formula & symmetry & case & theory & remark & substitutional energy [eV] \\
\hline
Ga$_{7}$P$_{6}$As & #8 & Ge$_{P}$ (site 4 of 6), substituted fraction x = 1/12 & WC & doubtful: it includes the strain energy of another functional's geometry & 1.4 \\